We ran HSE06 on an O vacancy near the interface of amorphous La2O3 on amorphous SiO2 (4.6 Å into the amorphous SiO2 from interface 2, at a site bonded to 2 Si) (remark: one site in one model; a metastable level; includes a wider rearrangement of the stack; not converged with the cell's size; this method missed its lab check) and found that its +1/0 trap level above the valence band edge of amorphous La2O3 is 0.14 eV, its conduction band minimum of amorphous La2O3 minus the (+1/0) charge transition level is 4.59 eV, its +1/0 trap level above the valence band edge of amorphous SiO2 is 2.34 eV and its conduction band minimum of amorphous SiO2 minus the (+1/0) charge transition level is 5.13 eV.